crystal	system	functional	remark	energy relative to adsorbed H [eV]
subsurface interstitial H under the Ir(111) surface	the most weakly bound atom of an adsorbed layer of 10.3 H atoms/nm² (6 per cell), with the others left on the surface, most stable site 2.15 to 4.3 Å deep	RPBE on rescaled rev-vdW-DF2 geometries	the same calculation in rev-vdW-DF2 missed its lab check on pure metals	1.36